First-principles data

Crystal	Symmetry	Functional	Remark	Result
AcBiAs₂	No. 6	r2SCAN+rVV10	-	energy above hull 54 meV/atom; cohesive energy 3.99 eV/atom; density 7.71 g/cm³; formation energy with spin-orbit coupling -0.828 eV/atom
caesium hexafluorobismuthate	No. 148	r²SCAN	-	bulk over shear modulus 2.11; longitudinal sound speed 2.14 km/s; transverse sound speed 1.15 km/s; mean sound speed 1.29 km/s; Debye temperature 144 K; minimum lattice thermal conductivity 0.35 W/(m K)
NiRh₅Ga₆	No. 12	r²SCAN	-	mean Bader basin volume (Ni) 12.2 Å³; mean Bader basin volume (Rh) 16.3 Å³; mean Bader basin volume (Ga) 11.1 Å³
Sc₂Rh₅CuSi₂	No. 127	r²SCAN	-	interband ε2 (3 eV) 13; interband ε2 (5 eV) 9.0
RbNaPuBr₆	No. 163	r2SCAN+U	-	calculated band gap 1.32 eV
Y₂Cu₃AuGa₄	No. 115	r²SCAN	metallic, and in good metals electrons carry most of the heat	bulk over shear modulus 2.77; longitudinal sound speed 4.41 km/s; transverse sound speed 2.18 km/s; mean sound speed 2.44 km/s; Debye temperature 281 K; minimum lattice thermal conductivity 0.73 W/(m K)
InTiS₂	No. 156	r2SCAN+rVV10	-	band centre from the Fermi level (filled shells, S 3p) -3.92 eV
MoP₄O₁₂	No. 2	r2SCAN+U	-	largest spin moment within a sphere 1.12 μB